First-principles data

compound & case & method & remark & mean O 1s binding energy shift in the initial-state approximation, relative to the same atoms without the defect [eV] \\
\hline
a-InGaZnO4 (low density, 5.53 g/cc) & 10 non-hydroxyl O atoms (those within 4 Å of the defect) at interstitial H (charge +1; as a hydroxyl; nearest metals Zn at 2.5 Å, Zn at 2.5 Å, In at 2.8 Å, Zn at 3.4 Å and In at 3.5 Å) & r2SCAN & not checked against measurements; a learned potential made the glass; without the cell's charged background, about 0.2 eV higher per unit of positive charge & 0.16 \\